First-principles data

[r2SCAN+rVV10] scheelite-type ReNaO₄: modulus of rigidity (G) = 19 GPa, Young modulus = 50 GPa
[r2SCAN] molybdenum nickel boride (MoNiB₂) (Pnma): modulus of rigidity (G) = 161 GPa, Young modulus = 411 GPa
[r2SCAN] Cu6GaO8 (Fm-3m): modulus of rigidity (G) = 27 GPa, Young modulus = 78 GPa
[r2SCAN+rVV10] SnHg₂SiAs₄ (I4̄): modulus of rigidity (G) = 29 GPa, Young modulus = 75 GPa